crystal & case & functional & remark & effective correlation energy U [eV] \\
\hline
O interstitial defect in amorphous InGaZnO₄ & site of a peroxide dumbbell at defect charge 0, one O lying 1.91 Å from Ga and 2.13 Å from In, its partner 2.19 and 2.33 Å from two In atoms & HISS & a learned potential made the glass; not checked against measurements, and a related check on crystals missed; a single hole may be bound too weakly; one site in one model; includes a lasting rearrangement of the glass & -0.89 \\